DFT results

tetragonal B2CN in P-4m2, no. 115 by r2SCAN -> E_form -0.4 eV/atom